At the r2SCAN meta-GGA level, monoclinic LiCuO$_{2}$ (space group No. 12) shows a shear modulus μ of 49 GPa and an elastic modulus (E) of 125 GPa.
According to r²SCAN+U, rhombohedral CoAlO$_{3}$ (space group No. 155) (non-spin-polarized) has a shear modulus μ of 169 GPa and an elastic modulus (E) of 418 GPa.
According to r²SCAN+rVV10, vacancy-ordered double perovskite Cs$_{2}$PtBr$_{6}$ has a shear modulus μ of 8.9 GPa and an elastic modulus (E) of 22 GPa.
According to r2SCAN meta-GGA, YOBr (space group P4/nmm) has a shear modulus μ of 23 GPa and an elastic modulus (E) of 55 GPa.